First-principles data

RPBE//r²SCAN+rVV10 run on surface-fluorinated monoclinic ZrO2(-111) (F coverage: 18.0 atoms/nm²), reaction Zr(C2H5)4* → Zr vacancy + Zr(C2H5)4(g) at a top Zr atom (originally bonded to 6 F; already out on the surface, 6.4 Å from its lattice site), rebuilt surface geometry, in-plane cell area 1.33 nm² (remark: not checked against measurements; includes a rearrangement of the surface; the surface has many rebuilt forms, and lower ones may exist; the surface is metastable, as it has a lower form) finished: ΔE_des of the etch product = -0.19 eV
rev-vdW-DF2//r²SCAN+rVV10 run on chlorinated (-111) facet of m-HfO2 carrying 9.2 Cl per square nanometre, reaction Hf(OH)4* → Hf vacancy + Hf(OH)4(g) at a top Hf atom (originally bonded to 4 O and 3 Cl), lateral cell area of 1.31 nm² (remark: not checked against measurements; a state may be metastable; includes the strain of a crowded layer; may include a rearrangement of the surface) finished: ΔE_des of the etch product = 3.68 eV
RPBE//r²SCAN+rVV10 run on (100) ScF3 at the fivefold site, reaction Sc(NH2)2* + F* → Sc vacancy + ScF(NH2)2(g) at a top Sc atom (originally bonded to 5 F), lateral cell area of 1.62 nm² (remark: not checked against measurements; includes a rearrangement of the surface; the vacancy's form may be peculiar to r2SCAN+rVV10) finished: ΔE_des of the etch product = 4.70 eV
r²SCAN+rVV10 run on (01-12) GaF3 at the fivefold site, reaction Ga(OiPr)* + 2 F* → Ga vacancy + GaF2(OiPr)(g) at a top Ga atom (originally bonded to 5 F), lateral cell area of 2.01 nm² (remark: not checked against measurements) finished: ΔE_des of the etch product = 5.18 eV
HSE06-D3(BJ)//r²SCAN+rVV10 run on 6-coordinate surface site on α-AlF3(01-12), reaction Al(OiPr)2* + F* → Al vacancy + AlF(OiPr)2(g) at a top Al atom (originally bonded to 6 F), lateral cell area of 1.92 nm² (remark: not checked against measurements; a state may be metastable) finished: ΔE_des of the etch product = 5.79 eV
ωB97M-V//r²SCAN+rVV10 run on β-ZrF4(100) carrying one extra ZrF4 formula unit, reaction Zr(PEt3)2* + 4 F* → ZrF4(PEt3)2(g) at the added Zr atom (originally bonded to 6 F), lateral cell area of 1.54 nm² (remark: not checked against measurements; a state may be metastable; crowded by its periodic images) finished: ΔE_des of the etch product = 3.01 eV
rev-vdW-DF2//r²SCAN+rVV10 run on ZnF2(101), reaction Zn(hfac)2* → Zn vacancy + Zn(hfac)2(g) at a top Zn atom (originally bonded to 5 F), 1.32 nm² cell (remark: not checked against measurements; a state may be metastable; a structure isn't fully relaxed) finished: ΔE_des of the etch product = 2.47 eV
r²SCAN+rVV10 run on (10-14) MnCl2, reaction Mn(CNCH3)2* + 2 Cl* → Mn vacancy + MnCl2(CNCH3)2(g) at a top Mn atom (originally bonded to 5 Cl), lateral cell area of 1.58 nm² (remark: not checked against measurements; a state may be metastable) finished: ΔE_des of the etch product = 2.50 eV
RPBE//r²SCAN+rVV10 run on (-111) HfF4, reaction Hf(C2H5)4* → Hf vacancy + Hf(C2H5)4(g) at a top Hf atom (originally bonded to 6 F), lateral cell area of 1.78 nm² (remark: not checked against measurements) finished: ΔE_des of the etch product = -0.73 eV